HSE predicts that Zr interstitial inside the layer of free-standing monolayer 1T-ZrSe2 (remark: depends on the cell's size; the same atoms are lower as another defect; not checked against measurements) has a binding energy of the free neutral atom to the sheet (positive if bound) of 4.67 eV.
r2SCAN on HSE06 geometries predicts that a pair made of the H interstitial and F at the O position in α-quartz silicon(IV) oxide (charge +1, spin 1/2, about C1 symmetry, nucleus: H with 1 Si at 1.98 Å and 2 O at 2.25 to 2.27 Å, part of the defect and with the most spin) (remark: this charge is never the stable one) has a ¹H Fermi contact coupling of 1349 MHz, a T(¹H) (A∥ = A_iso + 2T) of 7.43 MHz and an integrated spin magnetization in the atom's Voronoi volume of 0.740 electrons.
DD-r2SCAN gives Co at the Ga position in indium gallium zinc oxide [P2/m] (ordered-cation model, ground-state structure for each q) (remark: the supercell may bias an open shell's anisotropy; not checked against measurements) a P_min (q = -1, EF at VBM), lowest principal value of the elastic dipole tensor Pij (P > 0 for expansion) of -0.1 eV, a middle of the three eigenvalues of the elastic dipole P, charge state q = -1, Fermi level pinned at the VBM, P > 0 for expansion of 3.6 eV and a largest principal value of the elastic dipole tensor in charge state -1 with the Fermi level at the VBM (positive for lattice expansion) of 6.7 eV.
transition-state theory on r2SCAN+rVV10 gives the reaction O-H* + Ru(tmm)(CO)3 → O-Ru(CO)3(tmm·H)* (Ru(tmm)(CO)3 = tricarbonyl(trimethylenemethane)ruthenium) at a full inhibitor layer of acetic acid (bound by AcOH + OH* → C2H3O2* + H2O; 5.4 per nm²), less one molecule per cell, on a-Al2O3 (7.2 OH/nm²) (surface cell area 1.11 nm², p = 10 Pa) (remark: not checked against measurements; one patch of a glass that a learned potential made; the product can fall back, so it assumes a further step that takes 1 s; the reference layer relaxed to a lower form; the slab has a lower form; with estimated vibrations) a log10(r_net / s⁻¹) per site at 150 °C, competing reactions neglected of -25.5, a log10(r_net / s⁻¹) per site at 250 °C, competing reactions neglected of -23.3 and a log10(r_net / s⁻¹) per site at 350 °C, competing reactions neglected of -21.8.
LDA on r2SCAN+rVV10 geometries predicts that the short-circuited W(110)/Pca2_1-Hf0.5Zr0.5O2(001)/W(110) heterostructure (8 cation planes thick, ordered alloy, bcc W strained to fit the film, abrupt single-domain model, polarization counted from cubic fluorite, with 1/2 O removed for each outermost cation at its top interface) (remark: not checked against measurements) has a ΔΦBn (mean of top and bottom interfaces, up minus down polarization) of -0.42 eV and an energy difference between polarization states (up minus down) of 0.17 J/m².
DD-PBE0 on HSE06 geometries gives a pair made of a vacancy and substitutional Sb in elemental silicon (charge -2, spin 1/2, about D3d symmetry, nucleus: Si with 4 Si at 2.36 to 2.37 Å, 6.06 Å from the atom with the most spin, mean of 6 alike) (remark: probably depends on the cell's size; sensitive to the k-mesh) an integrated spin magnetization in the atom's Voronoi volume of 0.007 electrons.
RPBE//rev-vdW-DF2 predicts that the surface reaction CHCHCCHO_ads → CHCHCCO_ads + H_ads on single-crystal Ru(10-15) has an activation energy from the adsorbed reactant of 0.91 eV.
r2SCAN-D4//ωB97X-D3(BJ) predicts that the gas-phase dissociative electron attachment e⁻ + Hf(EtCp)(NMe2)2 → Hf(NMe2)2 + EtCp⁻ (remark: not checked against measurements) has a 0 K thermochemical threshold energy of 2.78 eV.